Co3Ag (space group No. 221) by GGA-PBEsol => DOS near E_F (about ±0.4 eV) 1.153 states/eV per atom, spin polarisation near the Fermi level -75.66 %, highest Γ-point phonon frequency of the simulation cell 261.2 cm⁻¹, maximum site-projected spin moment 1.744 μB, modulus of rigidity (Hill average) 86.92 GPa, E_VRH 226.1 GPa
TiMoS2Se2 (space group P3m1), neutral Mo interstitial, 24-atom cell by RPBE => DOS near E_F (about ±0.4 eV) 0.527 states/eV per atom
nickeline (nickel arsenide) (space group No. 194), neutral antisite Ni on the As sublattice, supercell of 32 atoms by PW91 => DOS near E_F (about ±0.4 eV) 0.629 states/eV per atom
indium bismuthide (space group No. 129), Sn-for-Bi substitution, 25% Sn doping by GGA-PBEsol => DOS near E_F (about ±0.4 eV) 0.442 states/eV per atom
ordered HfSe1.5Te0.5 (space group No. 164) by LDA => DOS near E_F (about ±0.4 eV) 0.199 states/eV per atom
ordered SnAs0.75P0.25 (space group No. 221), Al-for-Sn substitution (next to 6 As), on 1 of 16 sublattice sites by GGA-PBE => DOS near E_F (about ±0.4 eV) 0.365 states/eV per atom
hexagonal antiperovskite LiBa3N, neutral Li vacancy, supercell of 30 atoms by r²SCAN => DOS near E_F (about ±0.4 eV) 0.756 states/eV per atom
epsilon-HfH2 (space group I4/mmm), neutral Hf vacancy, 48-atom cell by optB86b-vdW => DOS near E_F (about ±0.4 eV) 0.209 states/eV per atom
molybdenum mononitride (space group No. 194), W-for-Mo substitution (site 2 of 2), on 1 of 16 sublattice sites by LDA => DOS near E_F (about ±0.4 eV) 0.416 states/eV per atom
PtSn4 (space group No. 68) by GGA-PBE => DOS near E_F (about ±0.4 eV) 0.376 states/eV per atom
D019 yttrium trialuminide (space group No. 194), neutral native Al interstitial, supercell of 24 atoms by LDA => DOS near E_F (about ±0.4 eV) 0.302 states/eV per atom
Sn3CSi8 (space group No. 21) by GGA-PBEsol => DOS near E_F (about ±0.4 eV) 0.140 states/eV per atom, alloy formation enthalpy from the I41/amd parent compounds SnSi2 and CSi2 73.81 meV per atom